CaGa2O4 [P21] by GGA-PBEsol -> hole mass (harmonic mean over directions) 1.718 m_e, shear modulus (Hill average) 36.03 GPa, Young's modulus (Hill average) 87.16 GPa, Poisson's ratio (Hill average) 0.210, longitudinal speed of sound in a polycrystal 4.772 km/s
Pt2PdAl [P4/mbm, No. 127] by SevenNet-0 (machine-learned potential) (remark: doubtful: it relaxed to a cell whose proportions differ from the given one's by over 8%) -> volume 15.1 Å³ per atom
SrHgF4 [P4/mmm, No. 123] by AK13 -> calculated band gap 3.55 eV
LiSb3O4Cl2 [Amm2, No. 38] by vdW-DF3-opt2 -> mean electron mass 0.56 electron masses
lutetium digermanate [C2/m, No. 12] by r²SCAN -> lattice constant a 6.861 Å, lattice constant b 8.991 Å, lattice constant c 4.953 Å, density 6.756 g/cm³, mean distance to the nearest neighbour 1.827 Å, β of the conventional cell 102.4 °
Au2In [Fd-3m] by GGA-PBEsol -> lowest optical phonon at the zone centre (negative if imaginary) -58.68 cm⁻¹
Ta2NbPt [Fm-3m, No. 225] by SevenNet-0 (machine-learned potential) -> shear modulus (Hill average) 15.64 GPa, Young's modulus (Hill average) 45.81 GPa, elastic constant C11 223.5 GPa, elastic constant C12 208.8 GPa, elastic constant C44 25.72 GPa, Poisson's ratio (Hill average) 0.464
NbAuLi [Cmme, No. 67], at 9 GPa by GGA-PBEsol -> volume 14.6 Å³ per atom
TaIrRhZn [I-4m2, No. 119], +0.75% [001] uniaxial strain by HSE06 -> volume 14.6 Å³ per atom
La2PtPdP2 [P-6m2], -1% biaxial strain in the (0001) plane by HSE06 -> density of states within about 0.2 eV of the Fermi level 0.218 states/eV per atom, energy relative to the unstrained cell 2.548 meV/atom, mean in-plane stress, positive in tension -2.250 GPa
Ga2InN2As [P3m1, No. 156] by r2SCAN+D3(BJ) -> volume 16.2 Å³ per atom
Al6P3As2Sb [Pmm2, No. 25], keeping the Ga6P3As2Sb lattice by HSE06 -> calculated band gap 1.36 eV